ωB97M-V//ωB97X-D3(BJ) gives gas-phase SiH3 elimination from Si(SiH3)F3⁻ yielding SiF3⁻ (remark: not checked against measurements; the ion is at best metastable) a dissociation energy (T = 0 K) of 1.03 eV.
vdW-DF2 predicts that SiH2I2 adsorbed on bare RuAl(110) (coverage 1.00 per nm², reacted: split into SiH (on Ru), H (on Ru), I (on Ru) and I (on Al and Ru), 1 Si-H and 2 I-Si bonds opened) (remark: the same calculation in r2SCAN+rVV10 missed its lab check; other products may be lower) has an energy change on reactive adsorption of the gas-phase molecule (negative if exothermic) of -3.40 eV.
r²SCAN + Landauer transport predicts that Ag-doped Σ5 (210)[001] symmetric tilt grain boundary in fcc Ir (substitutional solute on the Ir site, 3.03 atoms nm⁻²) (remark: this method missed its lab check on pure metals' clean boundaries; may not be converged) has a ΔRA relative to the clean boundary of 0.141 fΩ m², a resistance–area product (RA) of 0.596 fΩ m², a mean probability of electron backscattering at the interface of 55.0 % and a Landauer–Büttiker conductance per unit area of 0.9222 ×10¹⁵ S/m².
PW6B95-D3(BJ)//ωB97X-D3(BJ) gives the pre-reaction complex in the gas-phase reaction of NH3 with cyclo[OSiH2OSiH2] to give NH2SiH2OSiH2OH (singlet; second reactant: a molecular model of a siloxane ring of two Si; surface modeled: silica) (remark: not checked against measurements) a H(298 K) − ΣH(free reactants, 298 K) of -40.1 kJ mol⁻¹.
RPBE on rescaled r²SCAN geometries gives a self-supporting film (orientation (100), thickness 0.5 nm) of Ta [Im-3m] (number of atomic layers N = 3) (remark: this method missed its lab check on elements' work functions) a work function of 3.59 eV.
PBEsol ΔSCF on r²SCAN+rVV10 geometries predicts that a Ga atom (bonded to 3 C, and to N of the surface) of intact adsorbed GaMe3 on bare AlN(10-10) (coverage 1.08 per nm²) (remark: not checked against measurements; partly dissociated, with a bond stretched by over 18%; at best metastable, as a reacted form is lower) has a Ga 2p3/2 core-level shift with respect to Ga bound to 3 C in gaseous Ga(CH3)3 of -1.31 eV.
ωB97M-V//ωB97X-D3(BJ) predicts that the gas-phase dissociation MoCl4(NMe2)⁺ → MoCl3(NMe2)⁺ + Cl (remark: not checked against measurements) has a dissociation energy (T = 0 K) of 1.28 eV.
ωB97M-V/C-PCM//B3LYP-D4 predicts that the aqueous cleavage of the Sn-O bond of Sn(OH)3-OSi(OH)3 (a cluster model of a silicate of Sn) by water (3 further explicit waters, in pure water, hydrolysis) (remark: this method missed its lab check; includes the metal's uptake of water; the metal may hold too few waters; forms with a further bridge, which can be much lower, were left out) has a G(reactant complex) − G(separated reactants) at 25 °C of -51.1 kJ mol⁻¹ and a Gibbs free energy change from the separated reactants to the product complex at 25 °C of -13.0 kJ mol⁻¹.
scalar-relativistic PBE0 predicts that an isolated Ga⁰–Tc⁰ atom pair (lowest state found, head-on (180° c.m. scattering), c.m. energies) (remark: not checked against measurements) has a closest-approach distance at 1000 eV of 0.613 Å and a closest-approach distance at 3000 eV of 0.440 Å.
harmonic transition-state theory on rev-vdW-DF2 predicts that HCl(ads) + O(ads) → OH(ads) + Cl(ads) on Si-terminated tetragonal WSi2(112) (remark: this method missed its lab check on barriers; the surface itself rearranges) has a lg(k_rev/s⁻¹) at 300 °C, site-normalised, unit coverages of -1.3.
transition-state theory on r²SCAN+rVV10 predicts that the reaction O-H* + HfCl4 → O-HfCl3* + HCl at a full inhibitor layer of (dimethylamino)trimethylsilane (bound by SiMe3(NMe2) + H* → SiC3H9* + C2H7N; 2.8 per nm²) on Cu2O(100) with bridging OH at an areal density of 5.6/nm², standing in for copper's native oxide (at a gas pressure of 10 Pa, in a 1.43 nm² simulation cell) (remark: not checked against measurements; from a constrained structure, not a true saddle; the products lie above the transition state; with estimated vibrations) has a log10 A (s⁻¹), reaction from the adsorbed state, 250 °C of 12.5 and a log k (base 10, k in s⁻¹) for the surface reaction from the adsorbed state at 250 °C of 2.4.
HSE06 on r²SCAN+rVV10 geometries predicts that ZrO2:(Sc,F) in the polar Pca2₁ phase, 6.25% cation-site Sc and 3.12% anion-site F (zero stress, one Zr30Sc2O62F2 SQS supercell, coherent switching path through the t-phase) (remark: not checked against measurements) has a ferroelectric switching barrier of 46.2 meV per formula unit.
r2SCAN predicts that a Ti atom (bonded to 1 O at 1.80 Å and 5 N at 2.09 to 2.24 Å; bonded to the added O; in the electrode's outer plane) at interstitial O (1.8 Å into the amorphous HfO2 from the electrode's outer plane) in a stack of TiN(001)–amorphous HfO2–TiN(001) junction with O added at an areal density of 5.2 nm⁻² (remark: one small model of the interface; the stack has a lower, rebuilt form; includes a wider rearrangement of the stack; atoms move off their sites) has a Bader charge on Ti in the ground state of 2.06 e.
PBEsol gives the band of the symmetric Si-H stretch of SiH3 bonded to Ge (2 modes per cell) at the reacting site after the step Si2H6(g) → SiH3* + SiH3* (at two bonded surface atoms (bare Ge and bare Ge)) on Si(110) slab with H atoms on the remaining surface sites (cell area 1.3 nm²) (remark: not checked against measurements; the product may have lower forms) an infrared intensity I⊥ (per cell, field perpendicular to the surface plane) of 34 km/mol.
LDA gives Ruddlesden-Popper Sr2TiO4 in which La occupies 2 of the Sr sites and Al occupies 2 of the Ti sites in each 4-formula-unit cell (lowest arrangement found, stress-free, space group Pmma, the ideal Ruddlesden-Popper cell's axes a ≤ b) (remark: the same calculation in PBEsol on the r2SCAN+rVV10 structure missed its lab check) a clamped-ion permittivity ε∞,a of 4.58, an optical dielectric constant along the b axis of 4.58 and a high-frequency dielectric constant along c of 4.58.
ωB97X-D3(BJ) predicts that gaseous OsO2F⁻ (singlet, anion of: fluorodioxoosmium) has a zero point energy (ZPE) of 0.201 eV.